[LAK on r2SCAN geometries] non-crystalline In-Zn oxide of metal composition In:Zn = 1:3, O atom (bonded to 2 In and 2 Zn; 3.81 Å from the defect) at an O vacancy with one H 2.1 Å away (charge -1; as H on metal; the missing O was bonded to 2 In and 2 Zn; the metals nearest to the vacant site are Zn at 1.7 Å, In at 2.0 Å, Zn at 2.3 Å, In at 2.6 Å and Zn at 2.6 Å) (remark: such values missed their lab check; a learned potential made the glass; it may ionize in a larger cell; metals trap two of the electrons, and in HSE06 such forms are almost never as stable as charge +1): ¹⁷O C_Q = 1.91 MHz
[r2SCAN with semicore states] non-crystalline Ga-Zn oxide of metal composition Ga:Zn = 1:2, O atom (bonded to 2 Ga and 1 Zn at 1.85 to 1.97 Å), defect-free, quenched sample 6 (remark: such values missed their lab check; a learned potential made the glass): ¹⁷O C_Q = 4.80 MHz
[LAK on r2SCAN geometries] non-crystalline Ga-Zn oxide of metal composition Ga:Zn = 1:5, O atom (neighbours Ga at 1.79 Å (which has 4 O), Zn at 1.91 Å (4 O), Zn at 1.93 Å (4 O); 2.53 Å from the defect) at interstitial H (charge -1; as H on metal; nearest metals Zn at 1.6 Å, Zn at 1.7 Å, Zn at 2.5 Å, Zn at 3.0 Å and Ga at 3.0 Å) (remark: such values missed their lab check; a learned potential made the glass; usually not the lowest form at this charge; includes a lasting rearrangement of the glass): ¹⁷O C_Q = 4.32 MHz, η (EFG) = 0.28
[LAK on r2SCAN geometries] amorphous InGaZnO_x (In/Ga/Zn molar ratio 3/2/1), O atom (bonded to 1 In and 2 Ga; 2.83 Å from the defect) at an O vacancy (charge 0; the missing O was bonded to 1 In, 1 Ga and 1 Zn; nearest metals Zn at 1.6 Å, Ga at 1.6 Å, In at 2.2 Å, Ga at 3.2 Å and Ga at 3.7 Å) (remark: such values missed their lab check; a learned potential made the glass): ¹⁷O C_Q = 5.22 MHz
[LAK on r2SCAN geometries] amorphous In-Ga-Zn oxide (In:Ga:Zn = 10:1:1), O atom (bonded to 2 In and 1 Zn; to 3 In and 1 Zn without the defect; 3.02 Å from the defect) at interstitial H (charge -1; as a hydroxyl; nearest metals In at 2.6 Å, In at 2.6 Å, In at 2.7 Å, In at 2.8 Å and In at 3.1 Å) (remark: such values missed their lab check; a learned potential made the glass; it may ionize in a larger cell; metals trap two of the electrons, and in HSE06 such forms are almost never as stable as charge +1): ¹⁷O C_Q = 4.94 MHz
[r2SCAN meta-GGA] amorphous InGaZnO_x (In/Ga/Zn molar ratio 5/1/6), O atom (bonded to 2 In and 2 Zn; 3.84 Å from the defect) at an O vacancy (charge +2; the missing O was bonded to 2 In and 2 Zn; nearest metals Zn at 2.1 Å, In at 2.2 Å, In at 2.3 Å, Zn at 2.4 Å and Zn at 3.2 Å) (remark: such values missed their lab check; a learned potential made the glass): ¹⁷O C_Q = 2.82 MHz, η (EFG) = 0.64
[r2SCAN meta-GGA] amorphous InGaZnO_x (In/Ga/Zn molar ratio 1/1/4), O atom (bonded to 2 In, 1 Ga and 1 Zn; 3.68 Å from the defect) at interstitial H (charge -1; as a hydroxyl; nearest metals Ga at 2.4 Å, Ga at 2.6 Å, Ga at 2.6 Å, Zn at 2.7 Å and Zn at 2.8 Å) (remark: such values missed their lab check; a learned potential made the glass; it may ionize in a larger cell; metals trap two of the electrons, and in HSE06 such forms are almost never as stable as charge +1; includes a lasting rearrangement of the glass): ¹⁷O C_Q = -1.83 MHz, η (EFG) = 0.85
[HSE06 on r2SCAN geometries] non-crystalline In-Zn oxide of metal composition In:Zn = 5:1, O atom (bonded to 2 In and 1 Zn; 2.70 Å from the defect) at two interstitial H from a split H2 (charge 0; as one H on metal and a hydroxyl; the metals nearest to either H are In at 1.8 Å, Zn at 2.3 Å, Zn at 2.4 Å, In at 2.8 Å and In at 2.8 Å) (remark: such values missed their lab check; a learned potential made the glass): ¹⁷O C_Q = 5.78 MHz
[LAK on r2SCAN geometries] a-InGaZnO₄ cooled at a rate of 3 × 10¹² K/s, O atom (bonded to 3 In; 2.90 Å from the defect) at an O vacancy with one H 2.3 Å away (charge -1; as H on metal; the missing O was bonded to 2 In and 1 Ga; the metals nearest to the vacant site are Ga at 1.4 Å, In at 1.8 Å, In at 2.2 Å, Ga at 3.3 Å and Zn at 3.5 Å) (remark: such values missed their lab check; a learned potential made the glass; metals trap two of the electrons, and in HSE06 such forms are almost never as stable as charge +1): ¹⁷O C_Q = 4.45 MHz
[HSE06 on r2SCAN geometries] non-crystalline Ga-Zn oxide of metal composition Ga:Zn = 1:1, O atom (bonded to 3 Ga; 3.66 Å from the defect) at an O vacancy (charge 0; the missing O was bonded to 3 Ga; nearest metals Ga at 1.5 Å, Ga at 1.9 Å, Ga at 2.1 Å, Zn at 3.2 Å and Zn at 3.6 Å) (remark: such values missed their lab check; a learned potential made the glass; includes a lasting rearrangement of the glass): ¹⁷O C_Q = 5.87 MHz
[r2SCAN meta-GGA] amorphous Ga-Zn oxide (Ga:Zn = 2:1), O atom (bonded to 2 Ga and 1 Zn; 3.59 Å from the defect) at an O vacancy (charge +2; the missing O was bonded to 2 Ga and 2 Zn; nearest metals Ga at 2.1 Å, Zn at 2.2 Å, Ga at 2.4 Å, Ga at 3.5 Å and Zn at 3.5 Å) (remark: such values missed their lab check; a learned potential made the glass; includes a lasting rearrangement of the glass): ¹⁷O C_Q = 5.26 MHz, η (EFG) = 0.10
[HSE06 on r2SCAN geometries] amorphous In-Ga oxide (In:Ga = 1:2), O atom (bonded to 3 Ga; 3.86 Å from the defect) at an O vacancy (charge +2; the missing O was bonded to 1 In and 2 Ga; nearest metals Ga at 2.4 Å, In at 2.5 Å, Ga at 2.5 Å, In at 3.1 Å and Ga at 3.6 Å) (remark: such values missed their lab check; a learned potential made the glass; includes a lasting rearrangement of the glass): ¹⁷O C_Q = 5.93 MHz
[HSE06 on r2SCAN geometries] non-crystalline In-Zn oxide of metal composition In:Zn = 2:1, O atom (bonded to 2 In and 2 Zn; to 2 In and 1 Zn without the defect; 2.47 Å from the defect) at interstitial H (charge -1; as H on metal; nearest metals In at 1.9 Å, In at 2.0 Å, Zn at 2.5 Å, Zn at 2.8 Å and In at 3.0 Å) (remark: such values missed their lab check; a learned potential made the glass; usually not the lowest form at this charge): ¹⁷O C_Q = 2.14 MHz
[HSE06 on r2SCAN geometries] amorphous InGaZnO_x (In/Ga/Zn molar ratio 1/4/1), O atom (bonded to 1 In and 3 Ga; 3.33 Å from the defect) at interstitial H (charge +1; as a hydroxyl; nearest metals Zn at 2.4 Å, Ga at 2.6 Å, In at 2.7 Å, Ga at 2.9 Å and Ga at 3.3 Å) (remark: such values missed their lab check; a learned potential made the glass): ¹⁷O C_Q = -1.96 MHz
[r2SCAN meta-GGA] amorphous In-Ga oxide (In:Ga = 1:5), O atom (of a hydroxyl; neighbours Ga at 1.90 Å (which has 4 O), Ga at 2.06 Å (5 O); H at 0.977 Å; 0.98 Å from the defect) at interstitial H (charge +1; as a hydroxyl; nearest metals Ga at 2.4 Å, Ga at 2.6 Å, Ga at 2.9 Å, Ga at 2.9 Å and In at 3.1 Å) (remark: such values missed their lab check; a learned potential made the glass; includes a lasting rearrangement of the glass): ¹⁷O C_Q = 6.40 MHz, η (EFG) = 0.57
[LAK on r2SCAN geometries] amorphous Ga₂O₃ (a-Ga₂O₃), O atom (bonded to 3 Ga; 2.59 Å from the defect) at an O vacancy with one H 2.6 Å away (charge -1; as H on metal; the missing O was bonded to 4 Ga; the metals nearest to the vacant site are Ga at 1.5 Å, Ga at 1.8 Å, Ga at 2.3 Å, Ga at 2.3 Å and Ga at 3.3 Å) (remark: such values missed their lab check; a learned potential made the glass; metals trap two of the electrons): ¹⁷O C_Q = 4.32 MHz
[LAK on r2SCAN geometries] non-crystalline Ga-Zn oxide of metal composition Ga:Zn = 5:1, O atom (bonded to 2 Ga and 1 Zn; 3.84 Å from the defect) (the higher in coupling of 2 such) at interstitial H (charge +1; as a hydroxyl; nearest metals Ga at 2.4 Å, Ga at 2.5 Å, Ga at 2.9 Å, Ga at 3.0 Å and Ga at 3.0 Å) (remark: such values missed their lab check; a learned potential made the glass): ¹⁷O C_Q = 5.27 MHz
[HSE06 on r2SCAN geometries] non-crystalline In-Zn oxide of metal composition In:Zn = 1:5, O atom (bonded to 2 In and 2 Zn; 2.93 Å from the defect) at an O vacancy (charge 0; the missing O was bonded to 1 In and 3 Zn; nearest metals Zn at 1.3 Å, Zn at 1.5 Å, Zn at 2.1 Å, In at 2.6 Å and In at 3.4 Å) (remark: such values missed their lab check; a learned potential made the glass; includes a lasting rearrangement of the glass): ¹⁷O C_Q = 1.54 MHz
[HSE06 on r2SCAN geometries] amorphous InGaZnO_x (In/Ga/Zn molar ratio 3/1/2), O atom (bonded to 3 In and 1 Ga; 2.42 Å from the defect) at interstitial H (charge -1; as H on metal; nearest metals Ga at 1.7 Å, In at 1.9 Å, In at 2.3 Å, Zn at 3.2 Å and Ga at 3.5 Å) (remark: such values missed their lab check; a learned potential made the glass; usually not the lowest form at this charge): ¹⁷O C_Q = -1.60 MHz
[LAK on r2SCAN geometries] amorphous InGaZnO_x (In/Ga/Zn molar ratio 4/1/1), O atom (bonded to 1 In, 1 Ga and 2 Zn; 2.77 Å from the defect) at an O vacancy with one H 2.6 Å away (charge -1; as H on metal; the missing O was bonded to 3 In and 1 Zn; the metals nearest to the vacant site are Ga at 1.7 Å, In at 1.7 Å, In at 2.5 Å, In at 2.9 Å and Zn at 3.2 Å) (remark: such values missed their lab check; a learned potential made the glass; metals trap two of the electrons, and in HSE06 such forms are almost never as stable as charge +1): ¹⁷O C_Q = -2.19 MHz
[r2SCAN meta-GGA] non-crystalline In-Ga oxide of metal composition In:Ga = 2:1, O atom (bonded to 2 In and 1 Ga; 3.98 Å from the defect) at an O vacancy holding one H (charge +1; as H on metal; the missing O was bonded to 2 In and 2 Ga; nearest metals Ga at 1.8 Å, Ga at 2.6 Å, In at 2.7 Å, Ga at 3.5 Å and Ga at 3.5 Å) (remark: such values missed their lab check; a learned potential made the glass; includes a lasting rearrangement of the glass): ¹⁷O C_Q = 5.02 MHz, η (EFG) = 0.16
[HSE06 on r2SCAN geometries] amorphous InGaZnO_x (In/Ga/Zn molar ratio 1/3/6), O atom (bonded to 2 In and 2 Zn; 3.31 Å from the defect) at an O vacancy (charge +2; the missing O was bonded to 2 Ga and 1 Zn; nearest metals Ga at 1.8 Å, Zn at 1.9 Å, Ga at 2.7 Å, In at 3.1 Å and Zn at 3.1 Å) (remark: such values missed their lab check; a learned potential made the glass): ¹⁷O C_Q = 3.80 MHz
[r2SCAN meta-GGA] amorphous In-Ga-Zn oxide (In:Ga:Zn = 2:1:3), O atom (bonded to 2 In and 2 Zn; 3.37 Å from the defect) at an O vacancy holding one H (charge -1; as H on metal; the missing O was bonded to 3 In; nearest metals In at 2.1 Å, In at 2.6 Å, In at 2.6 Å, Ga at 2.6 Å and Ga at 3.1 Å) (remark: such values missed their lab check; a learned potential made the glass; the structure isn't a minimum in HSE06; it may ionize in a larger cell; metals trap two of the electrons, and in HSE06 such forms are almost never as stable as charge +1): ¹⁷O C_Q = -1.90 MHz, η (EFG) = 0.23
[r2SCAN meta-GGA] amorphous In-Ga-Zn oxide (In:Ga:Zn = 1:2:1), O atom (bonded to 3 In and 1 Ga; 2.51 Å from the defect) at an O vacancy with one H 2.3 Å away (charge -1; as H on metal; the missing O was bonded to 1 In, 2 Ga and 1 Zn; the metals nearest to the vacant site are Ga at 1.6 Å, In at 1.7 Å, Ga at 2.5 Å, Zn at 2.6 Å and In at 3.7 Å) (remark: such values missed their lab check; a learned potential made the glass; metals trap two of the electrons, and in HSE06 such forms are almost never as stable as charge +1): ¹⁷O C_Q = 3.19 MHz, η (EFG) = 0.30